{"compound": "polar orthorhombic (Pca21) Hf0.5Zr0.5O2 with Ga on 6.25% of the cation sites and compensating vacancies on 1.56% of the O sites", "system": "(001)-oriented film at +1% biaxial strain, single Hf15Zr15Ga2O63 special quasirandom structure", "method": "LDA", "remark": "not checked against measurements", "tr(ε^S)/3 (static, relative)": 25.3, "static dielectric constant perpendicular to the film plane at constant strain": 28.2, "orientationally averaged ε∞": 5.26, "εa at fixed strain (static, long axis)": 21.0, "ε22^S (static)": 26.8, "polar-axis (c) static dielectric constant, strain-clamped": 28.2}
{"compound": "Pca2_1 HfO2:(Y,Ti) with 12.5% Y and 6.25% Ti on the cation sublattice and 3.12% charge-compensating V_O on the O sublattice", "system": "σ = 0, single SQS configuration, Hf26Y4Ti2O62", "method": "PBEsol", "remark": "the polar phase is strongly distorted", "tr(ε^S)/3 (static, relative)": 24.4, "εa at fixed strain (static, long axis)": 21.0, "ε22^S (static)": 25.7, "polar-axis (c) static dielectric constant, strain-clamped": 26.7}